crystal, symmetry, system, theory, remark, result
monoclinic ZrO₂, -, "pair made of a missing O atom and interstitial H, charge +1, on the O site with 3 Zr at 2.05 to 2.16 Å, atom: Zr with 6 O at 2.04 to 2.19 Å and 1 H at 2.18 Å, 2.1 Å from the defect", PBEsol ΔSCF on r²SCAN geometries, "such values missed their lab check, which had only other elements; the H fills the vacancy", Zr 3d core-electron binding energy shift (ΔCEBE) relative to the pristine lattice 0.30 eV
ZrHfO₄, Pc, "Rh-on-Hf substitution, polar orthorhombic phase, Hf and Zr in alternate (001) planes, charge -3, atom: Zr with 7 O at 2.07 to 2.32 Å and 1 Rh at 2.74 Å, 2.7 Å from the defect", HSE06 ΔSCF on r²SCAN geometries, "such values missed their lab check, which had only other elements", Zr 3d core-electron binding energy shift (ΔCEBE) relative to the pristine lattice -0.88 eV
o-Hf₀.₅Zr₀.₅O₂(100) on a-SiO₂, -, Zr atom (bonded to 6 O at 2.01 to 2.36 Å; 2.2 Å from the defect's centre; 3.7 Å into the orthorhombic Hf0.5Zr0.5O2 from the interface) at an O vacancy (charge 0; 1.8 Å into the orthorhombic Hf0.5Zr0.5O2 from the interface) in a stack, HSE06 ΔSCF, atoms' shifts narrowly missed their lab check; one small model of the interface; the alloy is an ordered stand-in, Zr 3d CLS vs. the same atom with the defect absent -1.07 eV